Formula & Case & Method & Remark & Result \\
\hline
antipolar o-Hf$_{0.5}$Zr$_{0.5}$O$_{2}$ (Pbca) with 6.25% Gd cation substitution compensated by 1.56% vacancies on the O sublattice & in-plane cell vectors of the polar phase's (001) plane scaled by -3% biaxial strain, own orientation of lowest energy, one special quasi-random Hf$_{15}$Zr$_{15}$Gd$_{2}$O$_{63}$ cell & r2SCAN+rVV10 & - & volume per cation site 33.26 Å³; mean in-plane stress (positive if tensile) -3.8 GPa \\
amorphous indium zinc oxide with an atomic In:Zn ratio of 1:2 & Zn atom (bonded to 4 O; to 5 O without the defect; 3.75 Å from the defect) at an O vacancy holding one H (charge -1; as H on metal; the missing O was bonded to 1 In and 3 Zn; nearest metals In at 1.9 Å, Zn at 1.9 Å, Zn at 2.3 Å, Zn at 2.4 Å and Zn at 3.6 Å) & HSE06 on r2SCAN geometries & such values missed their lab check; a learned potential made the glass; it may ionize in a larger cell; metals trap two of the electrons, and in HSE06 such forms are almost never as stable as charge +1 & quadrupole coupling C_Q of ⁶⁷Zn 34.4 MHz \\
Al at the coincidence-lattice interface between Cu(111) and Si-terminated 3C-SiC(111) & solute occupying the most compressed Cu site, one per 0.72 nm², surface cells matched 13:9, rotated by 13.9°, SiC strained -1.4% and -1.4% & r2SCAN meta-GGA & not checked against measurements; an idealized interface, with no sites tried inside the SiC & segregation energy from a substitutional site in bulk Cu (negative if bound) 0.04 eV \\
a free-standing (110) film of 4 cation layers cut from tetragonal (P42/nmc) HfO2 & indexed on a 3.6 × 3.6 × 5.2 Å cell, bare, held to its symmetry & r2SCAN+rVV10 & this method missed its lab check; keeps its phase only while its symmetry is held & change from the bulk in the spacing between cation layers 1 and 2 (counted from the surface, mean of both faces) 2.8 %; change from the bulk in the spacing between cation layers 2 and 3 (counted from the surface, mean of both faces) 1.3 % \\
vapor-phase abstraction reaction of Hf(CH$_{3}$O)$_{4}$ with hydrogen atoms producing Hf(CH$_{3}$O)$_{3}$(HCHO) and H$_{2}$ & - & transition-state theory with Eckart tunneling on ωB97M-V//ωB97X-D3(BJ) & not checked against measurements & log10 of the rate constant in cm³ molecule⁻¹ s⁻¹ (100 °C, high-pressure limit) -12.5; log10 of the rate constant in cm³ molecule⁻¹ s⁻¹ (200 °C, high-pressure limit) -11.9; log10 of the rate constant in cm³ molecule⁻¹ s⁻¹ (300 °C, high-pressure limit) -11.4; log10 of the rate constant in cm³ molecule⁻¹ s⁻¹ (400 °C, high-pressure limit) -11.1 \\
gas-phase dissociative electron attachment e⁻ + SiI(NMe2)3 → SiI(NMe2)2⁻ + NMe2 & - & r2SCAN-D4//ωB97X-D3(BJ) & not checked against measurements & thermochemical threshold energy at 0 K 1.91 eV \\
W native oxide, modeled as a-WO$_{3}$ with 4.1 OH/nm² & inhibitor layer of acetic acid (bound by AcOH + OH* → C2H3O2* + H2O), 1.46 nm² supercell & HSE06-D3(BJ)//r2SCAN+rVV10 & r2SCAN+rVV10 missed its lab check on layers' densities and losses; another form might fill its gaps; one patch of a glass that a learned potential made & saturation coverage (until sites run out or further molecules gain over 0.5 eV less than the first) 2.7 molecules per nm² \\
fluorinated monoclinic ZrO2(-111), with 18.0 F per nm² & reaction Zr(acac)3* + F* + Sn(acac)2(g) → Zr(acac)4* + SnF(acac)(g) at a top Zr atom (originally bonded to already come out onto the surface, 6.4 Å from its site, and has 6 F), in a rebuilt form of the surface, 1.33 nm² cell & RPBE//r2SCAN+rVV10 & not checked against measurements; a state may be metastable; crowded by its periodic images; includes a rearrangement of the surface; the surface has many rebuilt forms, and lower ones may exist; the surface is metastable, as it has a lower form & reaction energy of the ligand's uptake 0.67 eV \\
wurtzite GaN with Zn on 4.17% of the cation sites and Hf on 4.17% of the cation sites & stress-free, one quasi-random Ga44Zn2Hf2N48 cell, uniform polarization reversal through the layered hexagonal structure & r2SCAN+rVV10 & this method missed its lab check; real films switch at far lower fields & intrinsic coercive field from the path's steepest slope (forward) 36.4 MV/cm; intrinsic coercive field from the path's steepest slope (backward) 35.5 MV/cm \\
Ga-doped stepped Mo(321) (one dopant atom on the Mo site 0.7 Å below the surface) & - & rev-vdW-DF2 & - & height of Ga above the clean surface's top atoms -0.46 Å; displacement of Ga from the lattice site 0.30 Å; distance from Ga to the nearest Mo 2.71 Å; Bader charge of Ga -0.17 e; largest displacement of a host atom 0.10 Å \\
Ru(0001), with a full layer of H in fcc hollows & surface Ru atom (bonded to 3 H and 9 Ru, and to C of the adsorbate; level with the adsorbate-free surface's top heavy atom) beside intact adsorbed 3-hexyne, coverage 0.99 per nm² & RPBE ΔSCF on r2SCAN+rVV10 geometries & its lab check passed, but had no case like this; at best metastable, as a reacted form is lower; a bond of the surface opens & core-level Ru 3d5/2 binding energy (from the Fermi level, calibrated to one measured line) 279.87 eV; core-level Ru 3d5/2 binding-energy shift (relative to the substrate's own line) -0.12 eV \\
aqueous conversion of [Cu(OH)(H2O)5]⁺ (octahedral, doublet) to [Cu(OH)(H2O)3]⁺ (square planar, doublet) & H₂O(l) used to balance the equation & LC-ωPBE-D3(BJ)/SMD//B3LYP-D4 with no outer waters & not checked against measurements & standard Gibbs energy change at 25 °C 2.7 kJ/mol \\
non-polar orthorhombic (Pbcn) Hf0.5Zr0.5O2 with Sc on 12.5% of the cation sites and Ta on 12.5% of the cation sites & stress-free, one quasi-random Hf12Zr12Sc4Ta4O64 cell & r2SCAN+rVV10 & - & mean Bader charge of Sc 2.14 e; mean Bader charge of Hf 2.73 e; mean Bader charge of Zr 2.70 e; mean Bader charge of Ta 3.05 e; mean Bader charge of O -1.34 e \\
CH2NC adsorbed on N-terminated ε-TaN(10-11) & - & optB88-vdW//rev-vdW-DF2 & the same calculation in rev-vdW-DF2 missed its lab check & formation energy (against CH4(g), NH3(g) and H2(g)) 1.61 eV \\
reactant complex (RC) for the ligand-exchange reaction NbI$_{5}$ + AlH(CH$_{3}$)$_{2}$ → NbHI$_{4}$ + Al(CH$_{3}$)$_{2}$I in the gas phase & spin multiplicity 1 & PW6B95-D3(BJ)//ωB97X-D3(BJ) & not checked against measurements & enthalpy at 298 K relative to the separated reactants -39.1 kJ/mol \\
polar orthorhombic (Pca21) HfO2 with N on 3.12% of the anion sites and F on 3.12% of the anion sites & relaxed lattice, Hf$_{32}$O$_{60}$N$_{2}$F$_{2}$ simulation cell & r2SCAN+rVV10 & - & mean Bader charge of Hf 2.72 e; mean Bader charge of N -1.74 e; mean Bader charge of O -1.37 e; mean Bader charge of F -0.82 e \\
reaction RuH2(PF3)4(g) + 3 [AlH(CH3)2]2(g) → RuAl6(s) + 4 PF3(g) + 4 H2(g) + 12 CH3(g) & - & CCSD(T) with measured sublimation enthalpies and rev-vdW-DF2's formation energy of the solid & - & reaction enthalpy at 298 K 22.26 eV \\
2,2,6,6-tetramethyl-3,5-heptanedione (enol) adsorbed on amorphous SiO2 with 2.1 OSiMe3 and 2.1 OH per nm² & not dissociated, surface concentration 0.69E14 cm-2 & ωB97M-V//r2SCAN+rVV10 & not checked against measurements; distant slab atoms move, so it may depend on the cell's size; one small patch, and a learned potential made the glass; the surface is metastable, as it has a lower form; at best metastable, as a reacted form is lower in r2SCAN+rVV10 & adsorption energy (negative if bound) -1.01 eV \\
isolated Fe atom on substrate-free 1H-MoSe$_{2}$ single layer with a through-thickness Se divacancy, one Se atom missing from each face at the same lateral site & - & RPBE on r2SCAN+rVV10 geometries & not checked against measurements; assumes that the spin changes freely; leaving the opening costs more & barrier to pass through the sheet from where it lands 1.51 eV \\
amorphous indium gallium oxide with an atomic In:Ga ratio of 3:1 & O atom (bonded to 2 In and 1 Ga at 1.82 to 2.34 Å), quenched structure 4, no defects & r2SCAN with semicore states & such values missed their lab check; a learned potential made the glass & quadrupole coupling C_Q of ¹⁷O 4.72 MHz \\
clean IrO$_{2}$(110) slab & etch step CH3Cl(g) → CH3 (on 1 Ir) + Cl (on 1 Ir) (CH3Cl breaking its C-Cl bond), 1.20 nm² surface cell & transition-state theory on RPBE//r2SCAN+rVV10 & not checked against measurements; its electronic state is in doubt & log10 of the rate of crossing the barrier in s⁻¹ (from the gas at 1 Torr, per free site, 600 °C) -2.0; log10 of the rate constant of crossing the barrier in s⁻¹ (from the adsorbed state, 25 °C) -5.9; log10 of the rate constant of crossing the barrier in s⁻¹ (from the adsorbed state, 250 °C) 1.8; log10 of the rate constant of crossing the barrier in s⁻¹ (from the adsorbed state, 600 °C) 5.9 \\
C$_{2}$H$_{2}$ on an isolated monolayer of MoS$_{2}$ & not dissociated, surface concentration 0.72E14 cm-2 & RPBE-D3//r2SCAN+rVV10 & not checked against measurements & adsorption energy (negative if bound) -0.18 eV \\
Ga-As bond oxidation in an aqueous medium with Br$_{2}$ as the oxidizing agent (GaAs represented by a GaCl$_{2}$(H$_{2}$O)-AsH$_{2}$ cluster) & multistep oxidation in 1 M etchant with 3 extra explicit solvent waters & PBE0-D3(BJ)/SMD//B3LYP-D4 & this method missed its lab check; no saddle was found, so a constrained structure stands in for it; includes the metal's uptake of water; the metal may hold too few waters & Gibbs energy of the third transition state relative to the separated reactants (As-Br forms and H transfer, 25 °C) -82.0 kJ/mol \\
first transition state for cleavage of the Si–O bond in the SiO$_{2}$ cluster model Si(OSiH$_{3}$)$_{2}$Cl-OSiH$_{3}$ by OH⁻ in aqueous solution & 3 further explicit waters, etchant at 1 mol/L, associative path; at this point: Si-O forms and H transfer & B3LYP-D4/C-PCM & - & Si-O distance (bond to the leaving group) 1.662 Å; magnitude of the imaginary frequency 146 cm-1; Si-O distance (forming bond) 2.376 Å; angle between the forming bond and the bond to the leaving group 179 degrees \\